{"formula": "LiAgCu", "sg": "P3m1", "xc": "SevenNet-l3i5 (machine-learned potential)", "remark": "without LO-TO splitting", "highest-frequency Γ mode without LO–TO splitting [cm-1]": 414}